First-principles data

Task: estimate the r²SCAN result for Si3C (R3m) (at 2.5 GPa).
Answer: mean distance to the nearest neighbour 2.012 Å, shortest distance from Si to its first shell of neighbours 1.903 Å and longest distance from Si to its first shell of neighbours 2.325 Å

Q: What does r²SCAN give for MgCd₂Sn (P4/mmm) (in the MgAg₂Sn lattice)?
A: The mean distance to the nearest neighbour is 3.007 Å and the mean distance from the Cd site to its 12 nearest neighbours is 3.017 Å.

Task: estimate the r²SCAN result for MgZnSc₄O₈ (R3m) (in the MgZnGa₄O₈ lattice).
Answer: mean distance to the nearest neighbour 1.934 Å and mean distance from the Sc site to its first shell of neighbours 2.003 Å

Q: What does r²SCAN give for Au₃NbSe₂Te₂ (Cmm2) (in the Ag₃NbSe₂Te₂ lattice)?
A: The mean distance to the nearest neighbour is 2.603 Å and the mean distance from the Au site to its 4 nearest neighbours is 2.696 Å.

Q: What does r²SCAN give for NiCuAl (Amm2) (in the NiCuGa lattice)?
A: The mean distance to the nearest neighbour is 2.407 Å and the mean distance from the Al site to its first shell of neighbours is 2.491 Å.

Q: What does r²SCAN give for beta-GaN (+3% [110]/[001] shear strain)?
A: The mean distance to the nearest neighbour is 1.937 Å, the shortest distance from Ga to its first shell of neighbours is 1.937 Å and the longest distance from Ga to its first shell of neighbours is 1.960 Å.

Q: What does r²SCAN give for delafossite PdCoO₂ (R-3m) (+1.2% [11-20]/[1-100] shear strain)?
A: The mean distance to the nearest neighbour is 1.917 Å, the shortest distance from O to its first shell of neighbours is 1.889 Å and the longest distance from O to its first shell of neighbours is 2.000 Å.

Q: What does r²SCAN give for Zr₄Nb₃ (I4/mmm) (in the Ta₄Nb₃ lattice)?
A: The mean distance to the nearest neighbour is 2.842 Å and the mean distance from the Zr site to its 8 nearest neighbours is 2.875 Å.

Task: estimate the GGA-PBEsol result for Mg₂LaHgP₃ (P6₃/mmc) (+2.4% [11-20] uniaxial strain, lateral dimensions fixed).
Answer: mean distance to the nearest neighbour 2.623 Å, shortest distance from La to its first shell of neighbours 2.975 Å and longest distance from La to its first shell of neighbours 3.004 Å

Task: estimate the r²SCAN result for SrCa4CdSe6 (C2/m) (-3.6% biaxial strain in the (010) plane, other dimensions held).
Answer: mean distance to the nearest neighbour 2.829 Å, shortest distance from Se to its first shell of neighbours 2.718 Å and longest distance from Se to its first shell of neighbours 2.993 Å

Task: estimate the r²SCAN result for LaLuCu₂O₂Se₂ (P4mm) (+2% (100) biaxial strain, out-of-plane dimension fixed).
Answer: mean distance to the nearest neighbour 2.384 Å, shortest distance from Lu to its first shell of neighbours 2.206 Å and longest distance from Lu to its first shell of neighbours 2.234 Å

Q: What does r²SCAN give for ScV₂N₃ (Immm) (in the ScTi₂N₃ lattice)?
A: The mean distance to the nearest neighbour is 2.098 Å and the mean distance from the V site to its 6 nearest neighbours is 2.141 Å.